{"compound": "hexafluoroacetylacetone (enol) adsorbed on GaN(0001), with NH2 on three in four of the top Ga atoms and NH3 on the rest", "system": "non-dissociative adsorption, θ = 0.95 nm⁻²", "method": "RPBE-D3//r²SCAN+rVV10", "remark": "not checked against measurements; the slab has an unscreened polarization field; at best metastable, as a reacted form is lower in r2SCAN+rVV10", "E_ads (negative for stable adsorption) [eV]": -0.49}
{"compound": "single I atom adsorbed on Ru(0001) with 1.3 preadsorbed C6H5CH2CH3 per nm²", "system": "1.59 nm² cell, PhEt: ethylbenzene", "method": "optB88-vdW//rev-vdW-DF2", "remark": "the same calculation in rev-vdW-DF2 missed its lab check on clean surfaces", "adsorption energy (negative values indicate binding) [eV]": -3.47}
{"compound": "Mo(CO)₆ on the (321) surface of molybdenum precovered with 10.8 NH species per nm²", "system": "supercell area of 1.67 nm²", "method": "optB88-vdW//rev-vdW-DF2", "remark": "the same calculation in rev-vdW-DF2 missed its lab check on clean surfaces", "adsorption energy (negative values indicate binding) [eV]": -0.61}
{"compound": "Si2H6 adsorbed on Ir(111) precovered with 1.9 hfac per nm²", "system": "1.61 nm² cell, hfac: hexafluoroacetylacetonate", "method": "optB88-vdW//rev-vdW-DF2", "remark": "the same calculation in rev-vdW-DF2 missed its lab check on clean surfaces; an adsorbed state may be short-lived; only a state on top of the layer, and a chemisorbed one may have been missed; it may split as it lands", "adsorption energy (negative values indicate binding) [eV]": -0.49}